First-principles data

crystal & case & method & remark & isotropic part of the P-31 hyperfine tensor on the atom with the most spin, charge state +1 [MHz] \\
\hline
P on In's site near the interface of pseudomorphic In0.5Ga0.5As on InP(001) & 3.8 Å into the InP from interface 1, at a site bonded to 4 P & DFT-HSE06 & one site in one model; this method missed its lab check & 778.9 \\